Simulation summary

At the HSEsol level, Mn3Fe9Co2Ni in Cm shows a calculated bandgap energy of 0.00 eV.
At the DFT-PBEsol level, a (010) slab of WIrCo₂ (~9 Å slab cut parallel to the {10-10} planes of the hexagonal parent structure) shows an a-axis lattice constant of 4.151 Å, a b-axis lattice constant of 5.288 Å, an avg. NN distance r_NN of 2.477 Å and a vertical height h between the lowest and highest atoms of 7.261 Å.
According to DFT-r2SCAN, the Ti₅ZnSb₂(101) surface in I4/mcm (t_film = 4.6 Å) has an avg. NN distance r_NN of 2.685 Å, a height difference between the highest and lowest nuclei in the film of 3.404 Å and a minimum atomic pair distance r_min of 2.580 Å.
At the r²SCAN+SOC level, Pd_{Pt} (next to 8 Pt, 2 Sb and 2 Zn) in Pt₆ZnSb in P4/mmm (1-in-24 replacement) shows a density of states within about 0.4 eV of the Fermi energy of 0.466 states/eV per atom.
According to PET-OMat-S (machine-learned potential), CoCu in R3̄m has a wavenumber of the lowest-lying optical phonon at the Brillouin zone centre (negative if imaginary) of 83.91 cm-1.
According to MACE-MPA-0+D3(BJ) (machine-learned potential), As_{S} (site 4 of 4) in W₂VReS₈ in Pmm2 (1-in-16 replacement) has a substitution energy E_sub of 1.11 eV.
According to BEEF-vdW, the Ir₂CoGe₄(110) surface in C2/m (t_film = 9.8 Å) has an E_vac − E_F of 4.85 eV.
According to DFT-HSE06, the CaMg₄Ag₂(001) surface in P4₂/mnm (t_film = 9.1 Å) has a calculated bandgap energy of 0.00 eV.
According to DFT-r2SCAN, neutral Oᵢ in FrHO in Cmc2₁ (supercell of 36 atoms) has a cell spin magnetic moment of 2 Bohr magnetons and a largest atomic spin magnetic moment of 1.055 Bohr magnetons.
According to r²SCAN-L, the AgSn₂Se₃(010) surface in Immm (t_film = 11.4 Å) has a density of states within about 0.2 eV of the Fermi energy of 0.313 states/eV per atom.
According to DFT-PBEsol, the (0001) surface of Mn2Ga2Si in P-3m1 (5.0 Å film) has an E_surf of 1.79 J m-2.
According to HISS+SOC, the Nb₂Pd(100) surface in Fmmm (t_film = 5.4 Å) (remark: doubtful: it includes the strain energy of another functional's geometry) has an E_surf of 2.40 J m-2.